Simulation summary

In experiments on BiFeO3 (perovskite), the saturation moment per atom is 0.01 μB (in a saturating field, 5 K, weak ferromagnetism of canted antiferromagnet, epitaxial film, SQUID magnetometry). Calculations on tetragonal BiFeO3 with r2SCAN+U yield a magnetic moment of 0.0 μB per atom.
With r2SCAN+U, we obtain for Bi3Ni2MnO3(PO4)3 in P-1 (remark: the magnetic order is undecided) a magnetic moment of 0.0 μB per atom.
Calculations on tetragonal TaNi2B2 in I4/mmm with GGA-PBEsol yield a magnetic moment of 0.0 μB per atom.
With r2SCAN+U, we obtain for hexagonal Fe2Mo3O8 in P6_3mc a magnetic moment of 0.0 μB per atom.
With r2SCAN+rVV10, we obtain for tetragonal Zr2TiGeO8 in I-4 a magnetic moment of 0.0 μB per atom.
Calculations on tetragonal AgAlGeTe4 in I-4 with HSE06+D3 yield a magnetic moment of 0.0 μB per atom.
With r²SCAN, we obtain for hexagonal SrGa4Al8O19 in P6_3/mmc a magnetic moment of 0.0 μB per atom.
Calculations on tetragonal GdVO4 in I4_1/amd with HSE (remark: the magnetic order is undecided) yield a magnetic moment of 0.0 μB per atom.
With HSE06+D3, we obtain for trigonal SbSiSe3 in P-31m a magnetic moment of 0.0 μB per atom.
With HSE, we obtain for monoclinic Nb2O3F3 in P2 (remark: the magnetic order is undecided) a magnetic moment of 0.0 μB per atom.
With r²SCAN, we obtain for Cu2Zn2Ga in P3m1 a magnetic moment of 0.0 μB per atom.
Calculations on orthorhombic MnCoZn2 in Immm with r²SCAN yield a magnetic moment of 1.3 μB per atom.
Calculations on orthorhombic InSbO3 in Pnma with r2SCAN+rVV10 yield a magnetic moment of 0.0 μB per atom.
Calculations on orthorhombic KTaWSi4N8 in Pmc2_1 with r²SCAN yield a magnetic moment of 0.0 μB per atom.
Calculations on ZrTiRu2Rh2Al2 in P-4m2 with HSE yield a magnetic moment of 0.0 μB per atom.
Calculations on hexagonal CaTa2CN2 in P6_3/mmc with r²SCAN yield a magnetic moment of 0.0 μB per atom.
Calculations on rhombohedral Ba4SrFeSb2O12 in R-3m with r2SCAN+U yield a magnetic moment of 0.3 μB per atom.
Calculations on In7Te in Fm-3m with r²SCAN yield a magnetic moment of 0.0 μB per atom.
Calculations on hexagonal RaSiO3 in P6_3/mmc with r²SCAN yield a magnetic moment of 0.0 μB per atom.
Calculations on trigonal MgAl2Si2 in P-3m1 with r2SCAN+rVV10 yield a magnetic moment of 0.0 μB per atom.
Calculations on tetragonal WRe in P4/nmm with r²SCAN yield a magnetic moment of 0.0 μB per atom.
With r²SCAN, we obtain for orthorhombic LiBeSiAsSe2 in C222_1 a magnetic moment of 0.0 μB per atom.
With rev-vdW-DF2, we obtain for CF4 in I-43m a magnetic moment of 0.0 μB per atom.
Calculations on rhombohedral Li2Cu5S5 in R-3m with r²SCAN yield a magnetic moment of 0.0 μB per atom.